DFT results

RPBE on r2SCAN geometries predicts that a W_Nb center in niobium nitride (P-6m2) (element-rich limits at μ_i = μ_i(pure element) or where a vacancy formation energy reaches zero, other compounds neglected) (remark: not checked against measurements) has a W impurity formation energy in the Nb-rich limit, referenced to bulk W of 1.39 eV and a W impurity formation energy in the N-rich limit, referenced to bulk W of -0.52 eV.

r2SCAN+rVV10 predicts that one Ne atom in amorphous SiO2 with one OH group to six Si (modelled as Si36O75H6) (at one cell's lowest site, centred 3.15 Å from the nearest atom of the undisturbed glass, closest contact Ne to O 3.15 Å) (remark: not checked against measurements; the glass is a bond-switching model) has a binding energy of the dissolved species in the host (free gas as zero, negative if bound) of -0.17 eV and a ΔZPE of dissolution of 0.01 eV.

PBEsol on r2SCAN geometries predicts that an extra Cu atom in amorphous ZrSiO4 (charge +2, Fermi level at mid-gap, mean over cells' lowest sites) (remark: not checked against measurements; a learned potential made the glass) has a solution energy referenced to bulk Cu of 1.34 eV and a solution energy relative to a free Cu atom of -2.73 eV.

RPBE on r2SCAN geometries predicts that an Ag_W center in tungsten mononitride (Pm-3m) (element-rich limits at μ_i = μ_i(pure element) or where a vacancy formation energy reaches zero, other compounds neglected) (remark: not checked against measurements) has an Ag impurity formation energy in the W-rich limit, referenced to bulk Ag of 4.47 eV and an Ag impurity formation energy in the N-rich limit, referenced to bulk Ag of 4.00 eV.

rev-vdW-DF2 on r2SCAN+rVV10 geometries gives one H2 molecule in non-crystalline Si2N2O (most stable site in a single supercell, center 2.73 Å from the nearest unperturbed host atom, shortest guest–host distance d(H–O) = 2.57 Å) (remark: not checked against measurements; a learned potential made the glass) a binding energy of the dissolved species in the host (free gas as zero, negative if bound) of -0.11 eV.

PBEsol on r2SCAN geometries predicts that an extra Li atom in amorphous phosphosilicate with eight Si per P (charge state +1, E_F at midgap, averaged over the lowest-energy site of each cell) (remark: not checked against measurements; the glass is a bond-switching model) has a solution energy referenced to bulk Li of -1.93 eV and a solution energy relative to a free Li atom of -3.61 eV.

RPBE on r2SCAN geometries gives a Co_N center in N3Nb4 (I4/mmm) (most favorable crystallographically distinct site, rich conditions limited only by the pure elements or spontaneous vacancies, no other intermetallics or compounds included) (remark: not checked against measurements) a Co impurity formation energy in the Nb-rich limit, referenced to bulk Co of 2.57 eV and a Co impurity formation energy in the N-rich limit, referenced to bulk Co of 4.39 eV.

RPBE on r2SCAN geometries predicts that W on Si's site in CoSi2 (Fm-3m) (rich limits set by the pure elements or spontaneous vacancies, ignoring other compounds) (remark: not checked against measurements) has a W impurity formation energy in the Co-rich limit, referenced to bulk W of 0.25 eV and a W impurity formation energy in the Si-rich limit, referenced to bulk W of 0.87 eV.